Computed values

crystal	space group	theory	remark	result
AlYC	Cmcm	HSE06 hybrid DFT	-	ΔHf -0.5 eV atom⁻¹
MgCa2PAs	Cmc21	PET-OMat-S (machine-learned potential)	without LO-TO splitting	highest-frequency Γ mode without LO–TO splitting 334 1/cm